Calculated properties

r2SCAN run on Sc3Co2Ga9 (Immm, #71) finished: bulk modulus = 105 GPa